O interstitial near the interface of a-Al₂O₃ and the (2̄01) face of β-phase Ga₂O₃, 4.2 Å into the β-Ga2O3 from interface 1, bonded to 2 O at charge +2, bonded to 3 Ga at charge -2
functional: DFT-HSE06
remark: one site in one model; a metastable level; this method missed its lab check; includes rebonding
vertical level above valence band of β-Ga2O3 (charge -1 to 0): 0.75 eV
E_rel (q: -1 → 0, after the vertical transition): 2.75 eV
mass-weighted structural difference between the equilibrium geometries in charge states 0 and -1: 6.2 amu^½ Å